Computed values

At the r²SCAN+rVV10 level, CsAg<sub>3</sub>Se<sub>2</sub> (P-3m1, #164) shows an electron density of states mass of 0.66 m_e, an effective density of conduction states at 300 K of 1.4e+19 per cm³, a distance to the next conduction band of 0.17 eV, a hole mass of 0.67 m_e, a hole density of states mass of 1.1 m_e and an effective density of valence states at 300 K of 2.8e+19 per cm³.
According to r²SCAN, Sr<sub>2</sub>PdH<sub>4</sub> (Pnma, #62) has an electron density of states mass of 1.6 m_e, an effective density of conduction states at 300 K of 5e+19 per cm³, a distance to the next conduction band of 0.00 eV, a hole mass of 0.98 m_e, a hole density of states mass of 1.7 m_e and an effective density of valence states at 300 K of 5.5e+19 per cm³.